Calculated properties

We ran r2SCAN+rVV10 on an adsorbed Pt 5-mer on O-modified Ru(0001) (2×2 adlayer, θ = 1/4, hcp threefold sites) (most stable configuration found, no reaction with the surface) (remark: this method missed its lab check; a larger cell may hold a lower, longer shape; rests on an intact structure that is metastable against reacting with the surface; the slab's magnetism may be an artefact) and found that its energy gain per atom on clustering of isolated adatoms (positive if clustering is favourable) is 0.40 eV, its reaction energy for cluster(N) → cluster(N−1) + isolated adatom, all adsorbed is 0.53 eV, its per-atom energy with the bulk metal as zero is 0.81 eV, its binding energy per atom relative to free atoms (positive = bound) is 5.30 eV and its splitting energy into 3-atom + 2-atom adsorbed clusters is 0.78 eV.
We ran HSE06 at r2SCAN's lattice on interstitial N in HfZrO4 (space group Pc) (polar orthorhombic phase, Hf and Zr in alternate (001) planes, charge +3, C1 symmetry) and found that its average distance between the defect N atom and 3 neighboring O atoms is 1.400 angstrom.
When the gas-phase dissociative ionization e⁻ + NiCp2 → NiCp⁺ + Cp + 2 e⁻ is calculated with B2GP-PLYP-D3(BJ)//ωB97X-D3(BJ) (remark: not checked against measurements), the thermochemical threshold at 0 K is 10.41 eV.
When the band of the bend of OH bonded to Si (the highest in wavenumber of 3 such; one mode per cell) at the reacting site before the step Hf-O-H* + ZrCl4 → Hf-O-ZrCl3* + HCl (earlier: HfCl4 binds at O-H and loses Cl as HCl, then H2O replaces the grafted group's Cl with OH, releasing HCl (three times)) on α-cristobalite SiO2(101) with 4.9 single silanols per nm² (1.6 nm² cell) is calculated with rev-vdW-DF2 (remark: not checked against measurements), the integrated IR absorption intensity per cell, polarised along the surface normal is 32 km/mol.
When a nitrogen atom occupying an oxygen lattice site in IGZO (space group P2/m, #10) (Ga/Zn row ordering, q = +1, S = 1, O site with 2 Ga + 2 Zn neighbors, mean bond length 1.99 Å, near-Cs symmetry) is calculated with DD-PBE0 on HSE06 geometries (remark: this charge is never the stable one), the spin population summed over all Ga atoms is -0.01 electrons, the spin population summed over all In atoms is 0.00 electrons, the spin population summed over all N atoms is 1.50 electrons, the spin population summed over all O atoms is 0.41 electrons and the spin population summed over all Zn atoms is 0.11 electrons.
When tetragonal (P42/nmc) Hf0.5Zr0.5O2 with Sm on 12.5% of the cation sites and compensating vacancies on 3.12% of the O sites (stress-free, one quasi-random Hf14Zr14Sm4O62 cell) is calculated with r2SCAN (remark: the same calculation in r2SCAN+rVV10 missed its lab check; the tetragonal cell is distorted, and is tetragonal only on average; nearer to cubic than to tetragonal), the average low-frequency dielectric constant at constant strain is 33.3, the lowest eigenvalue of the clamped static dielectric tensor is 26.4, the intermediate principal value of the clamped static dielectric tensor is 31.6 and the maximum principal static dielectric constant, strain-clamped is 42.0.
We ran r2SCAN+rVV10//rev-vdW-DF2 on the breakdown of surface-bound Al(CH$_{3}$CH(CH$_{2}$)CH$_{3}$)I2 into AlI$_{2}$ and CH$_{3}$CH(CH$_{2}$)CH$_{3}$ adsorbates on the aluminum-terminated (110) face of γ-phase TiAl (remark: the same calculation in rev-vdW-DF2 missed its lab check; only an estimate, as no saddle converged; the slab's lower magnetic state isn't used) and found that its barrier height from the adsorbed reactant to the transition state is 0.24 eV and its apparent activation energy relative to the gas-phase reactant is -1.84 eV.
We ran r2SCAN ΔSCF on HSE06 geometries on an O atom (bonded to 2 Si at 1.63 Å with an angle of 163°; 3.3 Å from the defect's centre; 2.2 Å into the amorphous SiO2 from the interface) at a Si dangling bond (backed by three Si) with added F (charge 0; at the interface) in a stack of SiO$_{2}$ on (001) silicon (remark: atoms' shifts narrowly missed their lab check; one small model of the interface) and found that its O 1s chemical shift from the average binding energy in the bulk-like region of the amorphous SiO$_{2}$ in the absence of the defect is -0.14 eV.
When the reaction NH2* + ethanedithiol → C2H5S2* + NH3 (ethanedithiol = 1,2-ethanedithiol) on amorphous Si$_{3}$N$_{4}$ film surface with NH$_{2}$ and NH site densities of 4.3 and 4.3 nm⁻², respectively (in-plane cell area 1.16 nm², pressure of the gas 10 Pa) is calculated with transition-state theory on r2SCAN+rVV10 (remark: this method missed its lab check on sticking probabilities; a higher saddle may lie on the way; its edge-sharing tetrahedra may be unusually reactive; one patch of a glass that a learned potential made; the saddle covers only part of the step; the slab has a lower form), the E$_{a}$(from adsorbed state, 250 °C) in the Arrhenius rate law is 0.96 eV, the log₁₀ of the Arrhenius prefactor for the surface reaction starting from the adsorbed state, in s⁻¹, at 250 °C is 11.0, the log10(k/s⁻¹) from the adsorbed state at 250 °C is 1.7, the log10 of the backward rate constant (s⁻¹) at 250 °C is 12.2 and the log10 of the probability of reaction per gas-surface collision at 250 °C is -8.1.
We ran RPBE//rev-vdW-DF2 on the reaction Mo(C6H6)2* + O* → Mo(C6H6)* + cyclo[CH(O)CHCHCHCHCH]* on Mo(321) (remark: this method puts whole depositions too far uphill) and found that its energy of reaction with all species adsorbed separately is 0.33 eV.
We ran r2SCAN+rVV10 on the reaction Si-O + HBr → Si-Br + H-O of one molecule with one Si-O bond in porous methylated silica glass (SiCOH) containing two CH3 groups per three Si (modeled by Si$_{27}$C$_{18}$O$_{45}$H$_{54}$) (activated complex for one scissile bond of 1.64 Å, chosen for a low-energy TS, Si under attack linked to 3 O and 1 C, leaving-group O linked to 2 Si at 128° to that bond) (remark: the glass is a bond-switching model) and found that its net atomic charge on the attacked Si (Bader) is 2.98 e, its QTAIM charge of the leaving O atom is -1.55 e, its Bader charge of the molecule-derived Br is -0.66 e and its Bader charge of the transferred hydrogen is 0.66 e.
We ran r2SCAN-D4//ωB97X-D3(BJ) on the gas-phase dissociative electron attachment e⁻ + SnEt3Cl → SnEt2Cl + C2H5⁻ (remark: not checked against measurements) and found that its thermochemical threshold at 0 K is 2.84 eV.
When an O atom (bonded to 2 In and 1 Ga at 1.80 to 2.10 Å) in In-Ga-Zn oxide (amorphous, 2:2:1 metal atomic ratio) (non-defective cell, melt-quench realization 2) is calculated with r2SCAN with semicore states (remark: such values missed their lab check; a learned potential made the glass), the ¹⁷O quadrupole coupling C_Q (eQV_zz/h) is 5.21 MHz.
We ran transition-state theory on r2SCAN-D4//PBE0-D3(BJ) on the gas-phase reaction Zr(NiPr2)4 → Zr(NHiPr)(NiPr2)3 + propene (remark: not checked against measurements) and found that its log10(k∞/s⁻¹) at 200 °C is -15.8, its log10(k∞/s⁻¹) at 300 °C is -10.7 and its log10(k∞/s⁻¹) at 400 °C is -7.2.
When the gas-phase dissociative electron attachment e⁻ + GeH2(NMe2)2 → GeH(NMe2)2⁻ + H is calculated with ωB97M-V//ωB97X-D3(BJ) (remark: not checked against measurements), the thermochemical threshold at 0 K is 1.71 eV.
When B2 RuSc is calculated with PBEsol (remark: not checked against measurements), the Fermi surface area (both spin channels included) is 49.8 Å⁻², the average carrier speed at the Fermi level is 7.17 ×10⁵ m/s and the g(E$_{F}$), electronic density of states per atom at the Fermi level is 0.913 states/(eV atom).
When the gas-phase reaction ScCp2(OiPr) → ScCp2 + OiPr is calculated with a collision-limit estimate on CCSD(T)//PBE0-D3(BJ) (remark: not checked against measurements), the maximum possible log10 k∞ at 200 °C, k∞ in s⁻¹ is -31.5, the maximum possible log10 k∞ at 300 °C, k∞ in s⁻¹ is -22.5 and the maximum possible log10 k∞ at 400 °C, k∞ in s⁻¹ is -16.2.
When the aqueous reaction HF + H8N4Si2 (SMILES N[Si]1(N)N[SiH2]N1) → SiF(NH2)2(NHSiH2NH2) (un-ionized molecules at 1 M in pure water, without explicit solvation) is calculated with r2SCAN-D4/SMD//B3LYP-D4 (remark: checked against only a few measurements; the continuum hydrates HF too weakly), the reaction free energy at 25 °C is -136.2 kJ mol⁻¹.
When SiH$_{2}$(SiH$_{3}$)-F with aqueous solvation (reactant state, dash marks the bond to be attacked) is calculated with ωB97M-V/SMD//B3LYP-D4, the Si(central)–F(leaving) Wiberg index is 0.60, the IAO atomic charge at the Si centre is 0.93 e, the IAO charge on the leaving F is -0.60 e, the orbital energy of the HOMO is -10.294 eV and the ε$_{LUMO}$ (orbital may be diffuse) is 0.876 eV.
We ran rev-vdW-DF2 on the elementary step cyclo[CH$_{2}$CH$_{2}$CH$_{2}$CHCH]_ads → cyclo[CH$_{2}$CH$_{2}$CHCHCH]_ads + H_ads at the Al-terminated Al$_{3}$Ti(110) surface and found that its C-H bond length in the transition state (breaking bond) is 1.52 angstrom, its magnitude of the imaginary vibrational wavenumber at the saddle point, slab kept rigid is 1120 1/cm, its net adsorbate charge at the transition state from Bader analysis is -0.92 e and its zero-point energy contribution to the forward activation barrier is -0.18 eV.
When a pair made of an oxygen atom occupying a nitrogen lattice site and an oxygen atom occupying a nitrogen lattice site in cubic boron nitride (global-minimum configuration found for each charge state) is calculated with DD-r2SCAN (remark: not checked against measurements), the lowest principal elastic dipole moment at charge 0 (positive sign: defect expands the lattice) is -13.1 eV, the median of the three elastic dipole tensor eigenvalues for the defect with charge 0 (positive when the crystal tends to expand) is 2.2 eV and the elastic dipole tensor, max. principal value (q = 0, > 0 for expansion) is 41.7 eV.
When CH$_{3}$CHCH* → CH$_{2}$CHCH* + H* on the Si-terminated tetragonal WSi$_{2}$(112) surface is calculated with harmonic transition-state theory on r2SCAN+rVV10//rev-vdW-DF2 (remark: the same calculation in rev-vdW-DF2 missed its lab check on barriers), the log10(k$_{1}$/s⁻¹), forward step, T = 200 °C is 6.1, the log10(k$_{1}$/s⁻¹), forward step, T = 300 °C is 7.1, the log10(k$_{1}$/s⁻¹), forward step, T = 400 °C is 7.8 and the log10 k$_{b}$ (s⁻¹ per site, unit coverages) at 300 °C is 3.3.
We ran r2SCAN + Landauer transport on the fcc Cu(111) / bcc Mo(001) junction (listed from the bottom up, matched at 9:5 surface cells, strained by up to 1.1%, each crystal's close-packed rows turned from the last one's by 16°) (remark: this method missed its lab check; an idealized interface; it has moments that may be an artifact) and found that its area-specific resistance is 0.816 fΩ m², its mean electron reflectivity seen from the lower Cu is 46.3 %, its mean reflection coefficient for electrons arriving from the top Mo layer is 51.4 % and its Landauer G/A is 0.5983 ×10¹⁵ S/m².
We ran r2SCAN-D4/SMD//B3LYP-D4 on the aqueous-phase reaction of HF$_{2}$⁻ with GeH(GeH$_{3}$)F-GeH$_{3}$ (Ge cluster model) that breaks the Ge-Ge bond (3 additional explicit water molecules, 1 M etchant, associative mechanism) (remark: this method missed its lab check) and found that its G(reactant complex) − G(separated reactants) at 25 °C is 29.2 kJ mol⁻¹, its relative free energy ΔG of the adduct IM1 at 25 °C (separated reactants taken as zero) is 20.5 kJ mol⁻¹, its Gibbs free energy of the second intermediate (bond cleaved, new group on the central atom) relative to the separated reactants at 25 °C is 120.1 kJ mol⁻¹, its G(TS3, 2 H transfers) − ΣG(isolated reactants) at 25 °C is 127.8 kJ mol⁻¹ and its Gibbs free energy of the product complex relative to the separated reactants at 25 °C is 4.6 kJ mol⁻¹.